DFT results

r²SCAN+rVV10 gives the band of the Hf-O stretch of O bonded to C and Hf (mixed with the Hf-C stretch of CH3 bonded to Hf; one mode per cell) at the reacting site after the step O-H* + Hf(MeCp)2Me(OMe) → O-Hf(MeCp)Me(OMe)* + MeCpH on α-cristobalite SiO2(101) with 4.9 single silanols per nm² (1.6 nm² cell) (remark: such values missed their lab check in r2SCAN+rVV10; the product may have lower forms) a wave number (harmonic) of 468 cm-1 and a harmonic wavenumber after deuteration (H → D) of 417 cm-1.